[HSE06] Cs2SiH6 in No. 225: theoretical band gap = 3.4 eV